- Nb8O (Fmmm), (011) surface: r²SCAN work function 3.71 eV
- KCuU2V2O12 (P21/c): r²SCAN energy above competing phases 29 meV/atom
- Ir5ZnAl3Si (C2/m), interstitial H atom: r²SCAN change of the cell's net moment with one H atom added 0.00 μB
- orthorhombic HgO: r2SCAN+rVV10 density 11.23 g/cm³, energy above competing phases -414 meV/atom, cohesive energy 2.24 eV/atom [observed: density 11.1 g/cm³ (montroydite, orthorhombic, 277 K), cohesive energy 400 kJ/mol, or 2.07 eV per atom (heats of formation)]
- ordered In1.5Ga0.5O3 (Ia-3): HSE06 with spin-orbit coupling where it matters mean electron effective mass 0.23 electron masses
- NaNb4O5Cl (P4/mmm): r²SCAN volume 14.5 Å³ per atom
- LiZn8GaSe2S8 (P21): HSE06 theoretical least direct gap 2.96 eV
- Ca5Bi2Mg2TeI6 (P3m1): HSE06 theoretical band gap 1.91 eV